At the rev-vdW-DF2 level, O at a subsurface interstitial site of Al-terminated Al3Ta(110) (oxygen overlayer of 4.3 atoms/nm² (3 per cell), most loosely bound atom at its most stable interstitial site within a depth of 2.15 Å, others left adsorbed) shows a height of O relative to the top atomic plane of the clean surface of -0.72 angstrom, a nearest-neighbor O–Al distance of 1.83 angstrom, a nearest-neighbor O–Ta distance of 2.10 angstrom, a distance d_O–O to the nearest neighbouring O of the overlayer of 4.16 angstrom and a Bader effective charge of O of -1.72 e.